AlRu2Sc2 (Immm, orthorhombic) by r2SCAN meta-GGA -> elastic constant C44 21.0 GPa, elastic constant C55 60.0 GPa, elastic constant C66 21.2 GPa
Ga2Ni4Y2Sr (C2/m, monoclinic) by r2SCAN meta-GGA -> elastic constant C11 116 GPa, elastic constant C12 59.3 GPa, elastic constant C13 61.0 GPa, elastic constant C22 163 GPa, elastic constant C23 76.3 GPa, elastic constant C33 142 GPa